Computed values

SbTaO4 in Cmmm by SevenNet-l3i5 (machine-learned potential) → lowest optical phonon at the zone centre (negative if imaginary) -128.8 cm⁻¹
TiMoCoAl in Pmmm, +3% biaxial strain in the (010) plane by PBE → lowest optical phonon at the zone centre (negative if imaginary) 112.0 cm⁻¹
LiAgCl2 in P4/mmm, #123 by PET-OMat-S (machine-learned potential) → lowest optical phonon at the zone centre (negative if imaginary) -139.7 cm⁻¹
IrCo3GeSi3 in R3, #146 by SevenNet-l3i5 (machine-learned potential) → lowest optical phonon at the zone centre (negative if imaginary) 87.61 cm⁻¹
Al2GaAs3 in I-4m2, #119, +3% biaxial strain in the (110) plane, other dimensions held by SevenNet-l3i5 (machine-learned potential) → lowest optical phonon at the zone centre (negative if imaginary) 87.06 cm⁻¹
CoPtNi2Si4 in P2_1/m, #11 by GFN1-xTB (tight binding) (remark: doubtful: it relaxed to a cell whose proportions differ from the given one's by over 8%) → lowest optical phonon at the zone centre (negative if imaginary) 48.95 cm⁻¹
Ge2Bi2Te5 in Cm, #8 by SevenNet-l3i5 (machine-learned potential) → lowest optical phonon at the zone centre (negative if imaginary) -75.38 cm⁻¹
hcp Pd in P63/mmc by PET-OMAD-S (machine-learned potential) → lowest optical phonon at the zone centre (negative if imaginary) 76.88 cm⁻¹
WC-type NbN in P-6m2 by AM05 → lowest optical phonon at the zone centre (negative if imaginary) 528.8 cm⁻¹
InB2P3 in Imm2, #44 by MACE-MPA-0 (machine-learned potential) → lowest optical phonon at the zone centre (negative if imaginary) 96.92 cm⁻¹
CuPt-ordered InP0.5As0.5, +0.5% uniaxial strain along [0001] by LDA → lowest optical phonon at the zone centre (negative if imaginary) 47.17 cm⁻¹
ZrCd2 in I4/mmm, #139, +1.5% biaxial strain in the (001) plane by PBE → lowest optical phonon at the zone centre (negative if imaginary) 87.22 cm⁻¹